r²SCAN run on MgZn2S3 in Imm2 finished: ω_max = 404 1/cm, highest zone-center longitudinal optical phonon frequency = 404 1/cm, ⟨ω_ph⟩ = 225 1/cm, Debye temperature from the mean lattice vibrational frequency = 432 K, maximum phonon gap = 17 1/cm, phonon zero-point energy E_ZP = 41.9 meV per atom